First-principles data

Task: estimate the r2SCAN+rVV10 result for SiMe4 adsorbed on bare In0.5Ga0.5As(110) (coverage 0.69 per nm², intact) (remark: the alloy is an ordered stand-in).
Answer: nearest nonbonded approach of adsorbate H to surface In 2.68 Å and largest change in Si–C bond distance upon adsorption 0.014 Å